{"compound": "InAlPAs", "space_group": "P3m1", "system": "-1.5% uniaxial strain along [1-100]", "method": "PBEsol", "electron band mass [m0]": 0.09}
{"compound": "Hf4MnRu", "space_group": "Pmmn", "method": "PET-OMat-S (machine-learned potential)", "wavenumber of the lowest-lying optical phonon at the Brillouin zone centre (negative if imaginary) [1/cm]": 48.75}
{"compound": "Sn₃Zn₃TaZr₂Mg₃", "space_group": "P-1", "system": "P-1 ordering, 67% unlike pairs", "method": "r2SCAN", "lattice constant a [Å]": 5.950, "unit cell dimension b [Å]": 5.988, "unit cell dimension c [Å]": 7.328, "D_calc [g/cm³]": 7.197, "mean distance to the closest neighbouring atom [Å]": 2.942}
{"compound": "TlH₂N", "space_group": "P2₁/m", "method": "r2SCAN+rVV10", "average volume per atom [Å³/atom]": 13.2}
{"compound": "ordered InP₀.₂₅Sb₀.₇₅", "space_group": "I-42m", "method": "r2SCAN", "D_calc [g/cm³]": 5.453, "mean distance to the closest neighbouring atom [Å]": 2.680, "lattice constant a [Å]": 6.392, "unit cell dimension c [Å]": 12.75, "average distance from the P site to its 4 nearest neighbors [Å]": 2.592}
{"compound": "AuPtSb₂", "space_group": "P-3m1", "method": "WC", "average volume per atom [Å³/atom]": 22.1}
{"compound": "Ga₃InFe₂Se₈", "space_group": "C2", "system": "non-spin-polarized", "method": "rev-vdW-DF2", "N(E) within ~0.4 eV of E_F [states/eV per atom]": 0.907}
{"compound": "ThNa₂As₂", "space_group": "P-3m1", "method": "HSE06", "bulk modulus K [GPa]": 46}
{"compound": "Ga₇P₆Sb", "space_group": "R3m", "method": "HSE06", "calculated VBM–CBM gap [eV]": 0.63}
{"compound": "Lu4AsTe3", "space_group": "Cmmm", "system": "at 1.5 GPa", "method": "r2SCAN+D3(BJ)", "N(E) within ~0.2 eV of E_F [states/eV per atom]": 0.375}
{"compound": "HfGeO₄", "space_group": "Cmmm", "system": "-3.6% biaxial strain in (100), no Poisson relaxation", "method": "MACE-MPA-0 (machine-learned potential)", "strain-induced change in total energy [meV/atom]": 51.04, "mean in-plane stress (negative in compression) [GPa]": -22.11}
{"compound": "SiBr₄", "space_group": "C2/c", "system": "at a pressure of 8 GPa", "method": "r2SCAN+D3(BJ)", "remark": "doubtful", "m_h* (harmonic average over directions) [m0]": 1.198}
{"compound": "Cu₄CdCaO₆", "space_group": "Pmm2", "system": "+1% (001) biaxial strain", "method": "vdW-DF3-opt1", "calculated VBM–CBM gap [eV]": 0.00}
{"compound": "BiIn₅Au₂Ni₂", "space_group": "P3m1", "method": "PBEsol", "remark": "doubtful: it relaxed to a cell whose proportions differ from the given one's by over 8%", "average volume per atom [Å³/atom]": 20.6}
{"compound": "Ir₄FeSr₂Ge₃", "space_group": "P-4m2", "system": "[110] axis strained uniaxially by +1.5%", "method": "r2SCAN", "N(E) within ~0.2 eV of E_F [states/eV per atom]": 0.491, "near-E_F spin polarization [%]": -30.23, "maximum atom-resolved spin moment [μ_B]": 3.240, "strain-induced change in total energy [meV/atom]": 1.947, "uniaxial stress (tension positive) [GPa]": 2.216}
{"compound": "Cs2PdTeO6", "space_group": "P-3m1", "method": "PBEsol", "bulk modulus K [GPa]": 35}
{"compound": "ZnPt₂Fe", "space_group": "P4/mmm", "system": "-1.2% (001) biaxial strain", "method": "LDA", "average volume per atom [Å³/atom]": 13.2}
{"compound": "InMg₂AgSc₄", "space_group": "R-3m", "method": "SOGGA", "N(E) within ~0.2 eV of E_F [states/eV per atom]": 0.952}
{"compound": "GaB₄P₅", "space_group": "R3m", "method": "PBEsol", "average volume per atom [Å³/atom]": 13.0}
{"compound": "NbTlO₄", "space_group": "P2/c", "system": "lattice parameters set to InNbO₄ values", "method": "HSE06", "mean distance to the closest neighbouring atom [Å]": 1.931, "average distance from the Tl site to its 6 nearest neighbors [Å]": 2.211}
{"compound": "CrNa₃H₆", "space_group": "C2/m", "method": "HSE06", "maximum atom-resolved spin moment [μ_B]": 2.988, "median optical transition energy E_med [eV]": 7.772}
{"compound": "GeSc2S2Te2", "space_group": "Imm2", "system": "+1.5% uniaxial strain along [010]", "method": "r2SCAN+rVV10", "strain-induced change in total energy [meV/atom]": 2.408, "uniaxial stress (tension positive) [GPa]": 2.012}
{"compound": "Cd₄Hg₂S₃Se₃", "space_group": "P3m1", "system": "+1.6% (0001) biaxial strain", "method": "r2SCAN", "strain-induced change in total energy [meV/atom]": 3.566, "mean in-plane stress (negative in compression) [GPa]": 1.403}
{"compound": "PbSn4O9", "space_group": "C2", "method": "HSE12s", "calculated minimum direct energy gap [eV]": 4.328, "m_h* (harmonic average over directions) [m0]": 2.362}
{"compound": "Be₂AsN₃", "space_group": "Cmc2₁", "method": "PET-OMat-S (machine-learned potential)", "isotropic shear modulus μ (Hill approximation) [GPa]": 150.2, "Young's modulus (Voigt–Reuss–Hill average) [GPa]": 354.9, "polycrystalline Poisson's ratio ν (Hill average)": 0.182, "v_L (polycrystal) [km/s]": 9.543, "transverse wave speed c_T in a polycrystalline solid [km/s]": 5.952, "θ_D from elastic constants [K]": 945.3}
{"compound": "PtNb₂W", "space_group": "Amm2", "method": "PET-MAD-S 1.6 (machine-learned potential)", "wavenumber of the lowest-lying optical phonon at the Brillouin zone centre (negative if imaginary) [1/cm]": -67.11}
{"compound": "Y₂Si₂O₇", "space_group": "Fd-3m", "method": "HSE12s", "calculated minimum direct energy gap [eV]": 7.190}
{"compound": "FePd2Ni", "space_group": "P2/m", "system": "at 8 GPa", "method": "vdW-DF-C09", "magnetization M [μ_B/atom]": 1.07}
{"compound": "NiCoRu₆Mo₄", "space_group": "Cm", "system": "[001] axis strained uniaxially by +1.5%", "method": "HISS", "calculated VBM–CBM gap [eV]": 0.00}
{"compound": "InGaAs2", "space_group": "P3m1", "system": "on the lattice of InGaP2", "lab value": "Ga0.5In0.5As (alloy): band gap 0.8 eV (polycrystal, 100 K, direct, n = 5e16 to 2.5e18 cm-3, photoconductivity)", "method": "optB88-vdW", "calculated VBM–CBM gap [eV]": 0.00}
{"compound": "GaSc₄SeS₂", "space_group": "P2/m", "method": "SevenNet-l3i5 (machine-learned potential)", "average volume per atom [Å³/atom]": 19.6}
{"compound": "Pd₂CeCaAs₂", "space_group": "Pmma", "system": "[001] axis strained uniaxially by -0.8%", "method": "r2SCAN", "magnetization M [μ_B/atom]": 0.11}